Computed values

compound	case	theory	remark	result
oxygen interstitial in melt-quenched amorphous InGaZnO4 (3 K/ps)	at a site where it rests at charge 0 as a peroxide ion, with O bonded to Ga at 1.98 Å, In at 2.39 Å, In at 2.48 Å, and O bonded to Zn at 2.09 Å, Zn at 2.12 Å, Ga at 2.13 Å, Fermi level at the conduction band minimum, against ½O2	HSE06 hybrid DFT	a learned potential made the glass; not checked against measurements, and a related check on crystals missed; one site in one model	formation energy in charge state 0 0.88 eV
cyclo-CCHCHCHCH adsorbed on the Ni/Si-terminated NiSi(111) surface	-	RPBE//rev-vdW-DF2	the same calculation in rev-vdW-DF2 missed its lab check	E_form using CH4 gas and H2 gas as references 6.60 eV
atomic H adsorbate on the Si-terminated PtSi(011) slab (axis setting b < a < c)	-	RPBE//rev-vdW-DF2	the same calculation in rev-vdW-DF2 missed its lab check	H2(g)-referenced formation energy -0.59 eV
F interstitial in amorphous In-Ga-Zn-O (In:Ga:Zn = 2:1:1)	fluoride site at q = -1, bond lengths F–Ga 1.99 Å and F–In 2.19 Å, E_F at the CBM, referenced to ½F2	HSE06 hybrid DFT	a learned potential made the glass; not checked against measurements; one site in one model	formation energy in charge state -1 -2.92 eV
cyclo[CH(SiH2)CHCHCHCH] adsorbed on Si-terminated TaSi2(10-12)	-	RPBE//rev-vdW-DF2	the same calculation in rev-vdW-DF2 missed its lab check	E_f [SiH4(g)/CH4(g)/H2(g) reference] 6.10 eV
interstitial N2 molecule in amorphous In-Ga-Zn oxide (In:Ga:Zn = 1:1:2)	next to a void, where at charge 0 it settles as molecular N2, both N atoms lacking metal bonds, Fermi level at the bottom of the conduction band, N2 gas as the reference state	DD-PBE0	a learned potential made the glass; not checked against measurements; without dispersion; one site in one model	formation energy in charge state 0 0.64 eV
N adatom on Al-terminated Al3Ta(110)	-	optB88-vdW//rev-vdW-DF2	the same calculation in rev-vdW-DF2 missed its lab check	E_form using NH3 gas and H2 gas as references -0.17 eV
CCCHCHCHCC adsorbate on Mo(110)	-	rev-vdW-DF2	this method missed its lab check	E_form using CH4 gas and H2 gas as references 5.81 eV
CHCHCC adsorbed on the (111) facet of CoSi2 with Si as the terminating layer	-	optB88-vdW//rev-vdW-DF2	the same calculation in rev-vdW-DF2 missed its lab check	E_form using CH4 gas and H2 gas as references 5.97 eV
NiO(tmeda) adsorbed on Ni(111)	tmeda: tetramethylethylenediamine	optB88-vdW//rev-vdW-DF2	the same calculation in rev-vdW-DF2 missed its lab check	formation energy w.r.t. Ni(s) + CH4(g) + NH3(g) + H2O(g) + H2(g) 3.99 eV
a-InGaZnO (In:Ga:Zn = 3:2:1) with one O atom replaced by Cl	mean over sites, E_F = E_CBM, vs. ½Cl2 and ½O2	DD-PBE0	a learned potential made the glass; not checked against measurements; some of its traps are shallow in r2SCAN, and may ionise in a larger cell	formation energy in charge state -1 3.28 eV
SiH2CH3 adsorbed on Si-terminated tetragonal MoSi2(112) precovered with 14.5 F per nm²	1.24 nm² cell	r2SCAN+rVV10//rev-vdW-DF2	the same calculation in rev-vdW-DF2 missed its lab check on clean surfaces; the surface itself rearranges; the layer has a lower arrangement that the search missed; may include a further rebuilding of the surface	E_f [CH4(g)/SiH4(g)/H2(g) reference] 0.23 eV; adsorption energy difference from the bare surface (positive if weaker) 0.90 eV